We ran PBEsol on BaNi2AsSb (I4mm) (uniaxially strained by +3% along [001]) and found that its mean transverse strain is -0.891 %.

We ran PBE on CdZn2Te3 (P3m1) (uniaxially strained by -2% along [1-100]) and found that its mean transverse strain is 0.584 %.

When Mg2Cd3Te5 (R3m) (-2% uniaxial strain along [0001]) is calculated with r2SCAN, the mean transverse strain is 0.575 %.

When CoNiSi4 (R-3m) (-0.8% uniaxial strain along [0001]) is calculated with PBE, the mean transverse strain is 0.191 %.

We ran PBE on Sr2NbTiO6 (P4/mmm) (uniaxially strained by -2% along [001]) and found that its mean transverse strain is 0.432 %.

When Ta5MoC3N3 (P3m1) (uniaxially strained by +2% along [11-20]) is calculated with PBEsol, the mean transverse strain is -0.457 %.

We ran PBE on HfTiO4 (Pc) (+3.6% uniaxial strain along [010]) and found that its mean transverse strain is -1.194 %.

When TiNb2CN2 (I4mm) (uniaxially strained by +1.6% along [001]) is calculated with PBE, the mean transverse strain is -0.252 %.